Calculated properties

Calculations on Mo2S3 in P21/m with r²SCAN yield a mass density of 5.72 g/cm3, a signed distance to the hull of all other phases (positive above) of 63 meV/atom, an atomisation energy per atom of 4.82 eV per atom and a DOS at E_F of 0.33 per eV per atom. In the lab, it shows a density of 5.806 g/cm³ (x-ray). Calculations on Cu1 Ga4 Ni1 S8 in #1 with r²SCAN yield a mass density of 3.82 g/cm3 and an atomisation energy per atom of 3.77 eV per atom.